First-principles data

We ran PET-OMat-S (machine-learned potential) on SrZrRh2 in P4/mmm and found that its lowest Γ-point phonon frequency excluding acoustic modes (imaginary reported as negative) is 78.96 1/cm. When ZrCu2Ni2Ga in Imm2 (+1% biaxial strain in the (001) plane) is calculated with GGA-PBEsol, the lowest Γ-point phonon frequency excluding acoustic modes (imaginary reported as negative) is 66.40 1/cm. We ran GGA-PBEsol on CaHfV2O8 in I-4m2 and found that its lowest Γ-point phonon frequency excluding acoustic modes (imaginary reported as negative) is 87.77 1/cm, its mean clamped-ion dielectric constant is 4.673, its isotropic average of the lattice thermal conductivity tensor at room temperature is 4.926 W/(m K), its in-plane (⊥ c) lattice thermal conductivity at room temperature is 4.649 W/(m K), its phonon thermal conductivity along the c-axis at room temperature is 5.479 W/(m K) and its mean phonon thermal conductivity κph at room temperature, excluding phonon-isotope scattering is 4.934 W/(m K). When Cd5HgZn2Se8 in P3m1 is calculated with r²SCAN, the lowest Γ-point phonon frequency excluding acoustic modes (imaginary reported as negative) is 15.93 1/cm, the isotropic average of the lattice thermal conductivity tensor at room temperature is 1.662 W/(m K), the in-plane (⊥ c) lattice thermal conductivity at room temperature is 1.929 W/(m K), the phonon thermal conductivity along the c-axis at room temperature is 1.129 W/(m K) and the mean phonon thermal conductivity κph at room temperature, excluding phonon-isotope scattering is 1.682 W/(m K). When Ta3AlC2 in P63/mmc (+1% uniaxial strain along [0001]) is calculated with PET-OMAD-S (machine-learned potential), the lowest Γ-point phonon frequency excluding acoustic modes (imaginary reported as negative) is 46.29 1/cm. When MgBe5S2Te4 in P3m1 (+3% [0001] uniaxial strain) is calculated with GGA-PBEsol, the lowest Γ-point phonon frequency excluding acoustic modes (imaginary reported as negative) is 31.11 1/cm. We ran PET-OMat-S (machine-learned potential) on Hg2Zn5STe6 in R3m and found that its lowest Γ-point phonon frequency excluding acoustic modes (imaginary reported as negative) is 15.55 1/cm. We ran r²SCAN on ordered GaP0.8Sb0.2 in Imm2 and found that its lowest Γ-point phonon frequency excluding acoustic modes (imaginary reported as negative) is 62.52 1/cm, its isotropic average of the lattice thermal conductivity tensor at room temperature is 32.09 W/(m K) and its mean phonon thermal conductivity κph at room temperature, excluding phonon-isotope scattering is 33.51 W/(m K). We ran MACE-MPA-0 (machine-learned potential) on ZrGa2 in P6/mmm and found that its lowest Γ-point phonon frequency excluding acoustic modes (imaginary reported as negative) is -28.49 1/cm. We ran EAM (force field) on Pt4AgTiCu4 in Pmmm (-4.5% biaxial strain parallel to (100)) (remark: doubtful: it relaxed to a cell whose proportions differ from the given one's by over 8%) and found that its lowest Γ-point phonon frequency excluding acoustic modes (imaginary reported as negative) is 36.87 1/cm. When RbAsS2 in Cc (+1% biaxial strain parallel to (010)) is calculated with GGA-PBEsol, the lowest Γ-point phonon frequency excluding acoustic modes (imaginary reported as negative) is 29.32 1/cm, the mean clamped-ion dielectric constant is 4.320 and the isotropically averaged refractive index n(λ → ∞) is 2.079. We ran GGA-PBEsol on Sr2CuInO3Se in P4/nmm (at the lattice parameters of Sr2CuInO3S) and found that its lowest Γ-point phonon frequency excluding acoustic modes (imaginary reported as negative) is -69.31 1/cm.